| Formula | Space group | System | Functional | Result | experiment |
|---|---|---|---|---|---|
| SnSi5C6 | Cm | Al substituting for Si (site 3 of 5), 1 in 10 | AM05 | calculated max. energy gap near E_F 1.884 eV; calculated energy gap between occupied and unoccupied states 0.000 eV | - |
| Pb2TiTaO6 | P4/mmm | neutral vacant lead site (Vac_Pb), cell size N_atoms = 30 | PBE | DOS near E_F (about ±0.4 eV) 0.154 states/eV per atom | - |
| galena (PbS) | Fm-3m | (001) surface, 11.9 Å film | WC | VBM depth below vacuum 4.49 eV | PbS (Fm-3m): ionisation energy = 5 eV (photoemission threshold) |
| TiNbAlC | P63mc | - | PET-MAD-S 1.6 (machine-learned potential) | volume 14.1 Å^3/atom | - |
| NbVC | P3m1 | (11-20) face, 7.5 Å thick layer | PBEsol | DOS near E_F (about ±0.2 eV) 0.777 states/eV per atom | - |
| CrMnTe2 | P4/mmm | - | PET-OMat-S (machine-learned potential) | wavenumber of the lowest-lying optical phonon at the Brillouin zone centre (negative if imaginary) 44.89 cm^-1 | - |
| Mg5ZnO6 | Cmmm | (010) face, 6.3 Å thick layer | LDA | VBM depth below vacuum 4.67 eV | - |
| L10 PdPt | P4/mmm | (110) face, 13.6 Å thick layer | r2SCAN | E_surf 1.89 J/m² | - |